First-principles data

## InGaZnO4 (amorphous), Ga atom (bonded to 4 O; 3.90 Å from the defect) at an O vacancy holding one H (charge +1; as H on metal; the missing O was bonded to 2 Ga and 1 Zn; nearest metals Ga at 1.8 Å, Zn at 1.8 Å, Ga at 2.9 Å, Zn at 3.8 Å and Ga at 3.9 Å)
HSE06 on r2SCAN geometries results
remark: such values missed their lab check; a learned potential made the glass
⁷¹Ga QCC (C_Q): -9.0 MHz